Simulation summary

ωB97M-V/SMD//B3LYP-D4 with no outer waters run on aqueous [Ce(C2H6O7P2)(H2O)7]²⁺, tricapped trigonal prismatic, singlet, ligand bound by 2 phosphoryl O, protonated at alcohol O and phosphoryl O ×2; ligand, in any protonation state: 1-hydroxyethane-1,1-diphosphonate finished: lowest Wiberg bond order from Ce to the ligand's phosphoryl O = 0.79, highest Wiberg bond order from Ce to the ligand's phosphoryl O = 0.84, lowest Wiberg bond order from Ce to water = 0.34, highest Wiberg bond order from Ce to water = 0.41